Calculated properties

* trigonal ZnMnSe$_{2}$ [P3m1, #156]: r²SCAN elastic modulus c$_{11}$ 84.3 GPa, elastic modulus c$_{12}$ 42.9 GPa, elastic modulus c$_{13}$ 40.1 GPa, elastic modulus c$_{33}$ 106 GPa, elastic modulus c$_{44}$ 17.2 GPa, elastic modulus c$_{14}$ -0.2 GPa
* orthorhombic CsHgAuSe$_{2}$ [Cmme, #67]: r2SCAN+rVV10 mean atoms-in-molecules (AIM) charge on Cs 0.82 e, mean atoms-in-molecules (AIM) charge on Hg 0.38 e, mean atoms-in-molecules (AIM) charge on Au -0.08 e, mean atoms-in-molecules (AIM) charge on Se -0.56 e
* tetragonal Ti$_{4}$Mn$_{3}$Co [P4/mmm, #123]: r²SCAN unscreened Drude ħω_p 3.70 eV, unscreened plasma energy (minimum over polarisation directions) 2.77 eV, lowest plasmon energy 10.15 eV, solar absorptivity of the opaque material 43 %, light transmittance τ$_{v}$ of a 10 nm layer 18 %, spectral extent of optical hyperbolicity 0.00 eV
* rhombohedral Mg$_{2}$Ir$_{3}$Ge$_{2}$ [R-3m, #166]: r²SCAN formation energy from the elements -0.42 eV/atom